Simulation summary

The (100) surface of Cu3In2GaSe6 in C2 was studied in r²SCAN, where its E_surf equals 0.69 J/m².
Within r²SCAN+rVV10, an AgCdInSe3(112) slab in #8 is found to have an E_surf of 0.47 J/m².
Within r²SCAN, an Ir3Ge4(100) slab in #62 is found to have an E_surf of 1.35 J/m².
an In2TeS2(010) slab in #9 was studied in r²SCAN+rVV10, where its E_surf equals 0.44 J/m².
The (103) surface of Ba2SrO3 in Immm was studied in r²SCAN, where its E_surf equals 0.45 J/m².
The (01-12) surface of Sr2Rh3Sn in R-3m was studied in r²SCAN, where its E_surf equals 1.09 J/m².
a Mg3WO6(12-32) slab in #148 was studied in r²SCAN, where its E_surf equals 1.18 J/m².
a Ba6Ga2O(001) slab in #14 was studied in r²SCAN, where its E_surf equals 0.43 J/m².
The (110) surface of Ni4B3 in C2/c (no spin) was studied in r²SCAN, where its E_surf equals 2.21 J/m².
a Ni3IrGe4(10-2) slab in #6 (without spin polarization) was studied in r²SCAN, where its E_surf equals 1.68 J/m².
Within r²SCAN, an ordered Cd0.2Zn0.8S(100) slab in #36 is found to have an E_surf of 0.47 J/m².
a Bi2Ru2O7(111) slab in #227 was studied in r²SCAN, where its E_surf equals 0.93 J/m².
The (110) surface of alpha-ThSi2-type LaGe2 in I41/amd was studied in r²SCAN, where its E_surf equals 0.66 J/m².
The (001) surface of Pb2B2O5 in P1 was studied in r²SCAN, where its E_surf equals 0.61 J/m².
a Ni5SiB(201) slab in #125 (without spin polarization) was studied in r²SCAN, where its E_surf equals 2.34 J/m².
a LiCuGa2S4(110) slab in #82 was studied in r²SCAN+rVV10, where its E_surf equals 0.70 J/m².
a Ti6Fe7Al16(100) slab in #225 was studied in r²SCAN, where its E_surf equals 1.94 J/m².
The (0001) surface of Mg2Ga2SeS4 in P3m1 was studied in r²SCAN+rVV10, where its E_surf equals 0.13 J/m².
Within r²SCAN, a Fe2Co(103) slab in #139 is found to have an E_surf of 2.68 J/m².
a Sr16GeSi7O32(100) slab in #1 was studied in r²SCAN, where its E_surf equals 0.98 J/m².
a CuZn2GaTe4(102) slab in #121 was studied in r²SCAN+rVV10, where its E_surf equals 0.49 J/m².
Within r²SCAN, a BaGe6(100) slab in #63 is found to have an E_surf of 0.54 J/m².
The (001) surface of La5Ga2Bi in I4/mcm was studied in r²SCAN+rVV10, where its E_surf equals 0.81 J/m².
Within r²SCAN, a chalcopyrite CuAlTe2(102) slab is found to have an E_surf of 0.45 J/m².